Simulation summary

We ran optB88-vdW on Pb2GeSeTe2 (space group Imm2, No. 44) and found that its calculated energy gap is 0.63 eV.
We ran HSE12s on L10 iron platinum (space group P4/mmm, No. 123) (+3% axial strain along [100] at fixed cross-section) (remark: without LO-TO splitting) and found that its highest Γ-point phonon frequency is 202 1/cm.